A (010) slab of orthorhombic CdPb$_2$SeTe$_2$ in Imm2 (d$_{slab}$ = 9.3 Å) was studied in HISS+SOC (remark: doubtful: this k-mesh is coarse for a metal), where its electron affinity χ equals 4.00 eV.
Within r2SCAN meta-GGA, a (001) slab of monoclinic Ti$_2$ScKO$_6$ in C2/c (d$_{slab}$ = 11.7 Å) is found to have an electron affinity χ of 2.27 eV.
Within DFT-LDA, a (0001) slab of rhombohedral MnNaCl$_3$ in R-3 (d$_{slab}$ = 12.3 Å) is found to have an electron affinity χ of 4.67 eV.
The (010) surface of K2AgAuS2 in C2/m (9.5 Å film) was studied in DFT (PBEsol), where its electron affinity χ equals 2.47 eV.
Within HSE06 hybrid DFT, a (100) slab of tetragonal Sn$_2$Mg$_2$Sr in P4/nmm (d$_{slab}$ = 7.1 Å) is found to have an electron affinity χ of 2.81 eV.
A (11-20) slab of rhombohedral ScRbS$_2$ in R-3m (d$_{slab}$ = 9.5 Å) was studied in r²SCAN+D3(BJ)-ATM, where its electron affinity χ equals 2.43 eV.
Within HSE06 hybrid DFT, a (0001) slab of rhombohedral LuYO$_3$ in R-3 (d$_{slab}$ = 19.8 Å) is found to have an electron affinity χ of 0.86 eV.
Within r²SCAN+rVV10+SOC, a (010) slab of monoclinic TaSrF$_7$ in P2$_1$/m (d$_{slab}$ = 7.2 Å) is found to have an electron affinity χ of 3.36 eV.
Within DFT-LDA, a (010) slab of orthorhombic Au$_2$Rb$_2$SeTe in Amm2 (d$_{slab}$ = 10.5 Å) (remark: doubtful: the cells may differ in a second way, such as a distortion that only some of them made, so their differences needn't come from the stated change) is found to have an electron affinity χ of 2.85 eV.
A (010) slab of monoclinic Sr$_4$SbBr$_5$ in C2/m (d$_{slab}$ = 9.2 Å) was studied in r2SCAN meta-GGA, where its electron affinity χ equals 2.41 eV.
Within N12, a (100) slab of tetragonal ZnHgMg$_2$Se$_4$ in I-42m (d$_{slab}$ = 11.9 Å) is found to have an electron affinity χ of 3.96 eV.
A (010) slab of monoclinic Bi$_3$SbSe$_6$ in P2$_1$/m (d$_{slab}$ = 4.1 Å) was studied in HSE06 hybrid DFT, where its electron affinity χ equals 3.54 eV.